- S1 Se2 Zn3 (Cmcm): PBE calculated band gap 0.5 eV
- wurtzite Si0.5Ge0.5 (P6_3mc), ε_biax = +1.2% in the (0001) plane: GW (G₀W₀@PBE) calculated band gap 0.7 eV [measured: Si0.5Ge0.5 (alloy, amorphous): optical gap 1.43 eV (film, hydrogenated a-Si,Ge:H, about 50 at.% Ge, magnetron sputtered, Tauc plot)]
- ZnTlGaO4 (R3m): PBE CBM effective mass 0.11 m_e
- GeSi2C2 (R3m), +1.6% biaxial strain in the (0001) plane, other dimensions held: GFN1-xTB (tight binding) density of electronic states g(E) within roughly 0.2 eV on either side of the Fermi level 0.124 states/eV per atom